Simulation summary

Crystal & Theory & Remark & Result \\
\hline
cubic BaSnO3(110) contacted by D88 Ti5Si3(10-10) & r2SCAN+rVV10 with HSE06 band edges & this method failed a lab check: a barrier's change between two metals on one substrate & ΦBn -0.786 eV; ΦBp 3.37 eV \\
Ga0.875In0.125As/InP heterojunction, (001) orientation, at the in-plane lattice constant of In0.5Ga0.5As & HSE06 + spin-orbit coupling & - & Ec(InP) - Ec(In0.125Ga0.875As) 0.183 eV; Ev(In0.125Ga0.875As) - Ev(InP) 0.554 eV; computed bandgap of Ga0.875In0.125As 0.657 eV; computed bandgap of InP 1.39 eV \\